Computed values

[r2SCAN meta-GGA] zirconium germanate (space group I4_1/a), face: (1 0 1): (101) surface energy (lowest-energy termination) = 1.70 J/m^2